DFT results

DFT (PBEsol) predicts that CaB$_2$C$_2$ [I4/mcm] has a volume of 10.4 Å³/atom.
PBE0@PBE predicts that ordered Ga$_{0.75}$Al$_{0.25}$As [P3m1] has a calculated band gap of 2.09 eV. Measurements on Ga0.75Al0.25As (alloy, F-43m) find a band gap of 1.81 eV (film, 300 K, direct, reflectivity).